DFT results

With DFT-r2SCAN, we obtain for GaHfV in I4/mmm, no. 139 a plasma frequency of 2.95 eV, a root mean square (RMS) electron velocity on the Fermi surface of 3.74 ×10⁵ m/s, a figure of merit ρ0λ of 22.8 ×10⁻¹⁶ Ω m², a smallest intraband plasma frequency of 2.80 eV, a largest principal plasma frequency of 3.24 eV and a best-axis ρλ of 20.3 ×10⁻¹⁶ Ω m².